rhombohedral BiSbSTe2 [No. 160]
functional: PET-OMat-S+D3(BJ) (machine-learned potential)
lowest optical phonon at the zone centre (negative if imaginary): 48.28 cm⁻¹

tetragonal Mn2CuAuIn8 [No. 89], +2% [110] uniaxial strain
functional: DFT-PBE
mean transverse strain: -0.558 %

tetragonal InGa3Al2P6 [No. 115], (110) in-plane biaxial strain of -3%
functional: GFN1-xTB (tight binding)
energy relative to the unstrained cell: 14.04 meV/atom
mean in-plane stress, positive in tension: -3.462 GPa

trigonal AlB2As3 [No. 156]
functional: SevenNet-l3i5 (machine-learned potential)
shear modulus (Hill average): 39.43 GPa
Young's modulus (Hill average): 99.59 GPa
elastic constant C11: 113.3 GPa
elastic constant C12: 24.06 GPa
elastic constant C13: 47.46 GPa
elastic constant C33: 201.0 GPa

orthorhombic TaNbWC3 [No. 44]
functional: PET-OMat-S (machine-learned potential)
energy of formation: -0.3 eV/atom

trigonal Pb3SeTe2 [No. 164], under an applied pressure of 3 GPa
functional: DFT-PBE
lattice constant a: 4.462 Å
lattice constant c: 10.92 Å
density: 8.427 g/cm³
mean distance to the nearest neighbour: 3.133 Å
shortest distance from Pb to its first shell of neighbours: 3.067 Å
longest distance from Pb to its first shell of neighbours: 3.202 Å

orthorhombic Ba4Ti3O10 [No. 64], -2.25% [010] uniaxial strain
functional: SevenNet-l3i5 (machine-learned potential)
volume: 14 Å³/atom

monoclinic GaSbS3 [No. 12]
functional: PBE+D3(BJ)
energy of formation: -0.5 eV/atom

orthorhombic ordered YMg1.5Zn2.5 [No. 38]
functional: DFT-r2SCAN
density of states within about 0.2 eV of the Fermi level: 0.493 states/eV per atom

trigonal Hf2MoN3 [No. 164], (0001) in-plane biaxial strain of +2.4%
functional: DFT-PBE
theoretical band gap: 0.0 eV

NiAs-type CrSb [P63/mmc]
functional: DFT-PBE
density of states within about 0.2 eV of the Fermi level: 0.525 states/eV per atom
mean Fermi velocity: 4.975 10⁵ m/s
spin polarisation near the Fermi level: 26.32 %
largest spin moment on one atom: 3.214 μB
lab value: ordered moment = 2.7 μB (hexagonal, for Cr, neutron diffraction)

pyrite-type PtSb2 [Pa-3]
functional: DFT-PBE
Poisson's ratio (Hill average): 0.265
longitudinal speed of sound in a polycrystal: 4.185 km/s
transverse speed of sound in a polycrystal: 2.366 km/s
elastic Debye temperature: 271.9 K
lab value: Debye temperature = 325 K (single crystal, 300 K, calorimetric, approximate, heat capacity)

tetragonal ordered Ge0.25Sn0.75O2 [No. 115]
functional: DFT-HSE06
theoretical band gap: 2.4 eV

orthorhombic ordered Mg0.75Cd0.25F2 [No. 38]
functional: DFT-PBE
remark: doubtful: it includes the strain energy of another functional's geometry
energy relative to the Pmmm order: -11.84 meV/atom

BiSbTe3 [R3m], +0.75% uniaxial strain along [1-100]
functional: PBE+D3(BJ)
mean transverse strain: -0.247 %

tetragonal NaLaMoO5 [No. 129], under an applied pressure of 3 GPa
functional: DFT-PBEsol
lattice constant a: 5.634 Å
lattice constant c: 7.286 Å
density: 4.852 g/cm³
mean distance to the nearest neighbour: 2.034 Å
mean distance from the Na site to its 4 nearest neighbours: 2.818 Å